DFT results

With r2SCAN molecular dynamics, we obtain for one impact of a neutral 50 eV Xe atom on clean monoclinic HfO2(-111) surface (normal incidence, aimed 0.1 Å from the highest Hf atom, on a line passing 1.69 Å from O at the top and 0.10 Å from Hf 0.9 Å below the top, slab at 0 K, depth measured below the host's highest atom, negative above it) (remark: one trajectory, not a mean) a depth of the projectile at t = 45.4 fs of -0.56 angstrom, a depth of the projectile at t = 81.2 fs of -1.13 angstrom, a depth of the projectile at t = 110.9 fs of -1.76 angstrom, a depth of the projectile at t = 139.2 fs of -2.38 angstrom and a depth of the projectile at t = 167.8 fs of -3.00 angstrom. Calculations on one impact of a neutral 25 eV Kr atom on Mo(110), with half a layer of O in threefold hollows (2×1) (incident along the normal, on a line that passes 0.97 Å from Mo 0.1 Å below the top and 1.70 Å from Mo at the top, slab at 0 K, depths below the host's highest atom, negative above it) with r2SCAN molecular dynamics (remark: one trajectory, not a mean) yield a depth of the projectile at t = 1.3 fs of -4.12 angstrom, a depth of the projectile at t = 9.8 fs of -3.47 angstrom, a depth of the projectile at t = 18.4 fs of -2.82 angstrom, a depth of the projectile at t = 27.1 fs of -2.17 angstrom, a depth of the projectile at t = 36.3 fs of -1.53 angstrom and a depth of the projectile at t = 40.7 fs of -1.29 angstrom. With r2SCAN molecular dynamics, we obtain for one impact of a neutral 50 eV Ar atom on β-Si3N4(0001) with 6.0 NH2 and 6.0 NH per nm² and a NH2-for-F exchange density of 4.0 nm⁻² (along the normal, aimed 0.1 Å from the highest Si atom, closest distance of the line 0.54 Å to H 0.8 Å above the top and 0.95 Å to N at the top, with the slab at 0 K, depths taken from the host's highest atom, positive beneath, negative above) (remark: one trajectory, not a mean) a depth of the projectile at t = 29.5 fs of 0.02 angstrom, a depth of the projectile at t = 31.7 fs of 0.17 angstrom, a depth of the projectile at t = 57.2 fs of 0.21 angstrom, a depth of the projectile at t = 74.9 fs of -0.29 angstrom, a depth of the projectile at t = 92.5 fs of -0.85 angstrom and a depth of the projectile at t = 126 fs of -1.96 angstrom. With r2SCAN molecular dynamics, we obtain for one impact of a neutral 25 eV Ar atom on a-Al2O3 with F (reconstructed) (polar angle 0°, aim offset 0.1 Å from the middle of the largest open gap between the top atoms, incoming line 0.39 Å from Al (1.4 Å below top) and 1.55 Å from O (0.9 Å below top), 0 K substrate, depths below the host's highest atom, negative above it) (remark: one trajectory, not a mean; a learned potential made the glass) a depth of the projectile at t = 55.5 fs of -0.05 angstrom, a depth of the projectile at t = 76.1 fs of -0.49 angstrom, a depth of the projectile at t = 118.1 fs of -1.49 angstrom, a depth of the projectile at t = 138.3 fs of -1.98 angstrom, a depth of the projectile at t = 158 fs of -2.46 angstrom and a depth of the projectile at t = 199.7 fs of -3.46 angstrom. With r2SCAN molecular dynamics, we obtain for one impact of a neutral 25 eV Ar atom on chlorine-terminated Si0.5Ge0.5 (100) in the 2×1 reconstruction with singly capped dimer atoms (incidence angle 0° from the normal, aiming point displaced 0.1 Å from the centre of the widest gap between the outermost atoms, closest approach of the incident line 1.85 Å to Ge 1.2 Å down and 0.23 Å to Ge 2.5 Å down from the top, substrate temperature 0 K, at the moment of largest force on the projectile) (remark: the slab is thin for this impact; one trajectory, not a mean) a depth z of the projectile (z = 0 at the topmost host atom, z > 0 below) of 1.09 angstrom. Calculations on one impact of a neutral 25 eV F atom on Si(100)-(2×1), with one Cl on each dimer atom (incident along the normal, aimed at a point 0.1 Å from the highest Si atom, on a line that passes 0.75 Å from Cl 1.9 Å above the top and 0.10 Å from Si at the top, slab at 0 K, depths below the host's highest atom, negative above it) with r2SCAN molecular dynamics (remark: one trajectory, not a mean) yield a depth of the projectile at t = 22.5 fs of -2.17 angstrom, a depth of the projectile at t = 27.7 fs of -1.84 angstrom, a depth of the projectile at t = 59.8 fs of -0.53 angstrom, a depth of the projectile at t = 138.5 fs of 0.38 angstrom, a depth of the projectile at t = 276.7 fs of -0.54 angstrom and a depth of the projectile at t = 363.2 fs of -1.83 angstrom. With r2SCAN molecular dynamics, we obtain for one impact of a neutral 25 eV He atom on adsorbate-free W(100) (perpendicular impact on a slab at 0 K, lateral offsets of 1.86 and 1.91 Å from two uppermost W atoms, depth positive below the highest host atom and negative above) (remark: one trajectory, not a mean) a depth of the projectile at t = 12.3 fs of 0.90 angstrom, a depth of the projectile at t = 14.8 fs of 1.39 angstrom, a depth of the projectile at t = 38.7 fs of 6.99 angstrom, a depth of the projectile at t = 49.2 fs of 5.82 angstrom, a depth of the projectile at t = 91.6 fs of 2.33 angstrom and a depth of the projectile at t = 149.1 fs of 8.48 angstrom. With r2SCAN molecular dynamics, we obtain for one impact of a neutral 50 eV Ar atom on α-quartz SiO2(0001) with 9.7 geminal silanols per nm², after adding 5.6 HF per nm² (incident along the normal, aimed at a point 0.1 Å from the highest Si atom, on a line that passes 0.63 Å from O 3.1 Å above the top and 0.63 Å from H 2.6 Å above the top, slab at 0 K, depths below the host's highest atom, negative above it) (remark: one trajectory, not a mean) a depth of the projectile at t = 25.7 fs of -3.20 angstrom, a depth of the projectile at t = 33.1 fs of -2.65 angstrom, a depth of the projectile at t = 48.7 fs of -1.63 angstrom, a depth of the projectile at t = 99 fs of -0.74 angstrom, a depth of the projectile at t = 202.9 fs of -1.73 angstrom and a depth of the projectile at t = 243.6 fs of -2.81 angstrom. Calculations on one impact of a neutral 25 eV H atom on adsorbate-free MgO(100) (0° (normal) incidence, 1.09 Å from O and 1.11 Å from Mg, both at zero depth, 0 K, depth below the topmost host atom, negative for positions above it) with r2SCAN molecular dynamics (remark: the slab is thin for this impact; one trajectory, not a mean) yield a depth of the projectile at t = 0.1 fs of -3.11 angstrom, a depth of the projectile at t = 1 fs of -2.48 angstrom, a depth of the projectile at t = 1.9 fs of -1.85 angstrom, a depth of the projectile at t = 2.9 fs of -1.22 angstrom, a depth of the projectile at t = 3.8 fs of -0.59 angstrom and a depth of the projectile at t = 4.8 fs of 0.03 angstrom.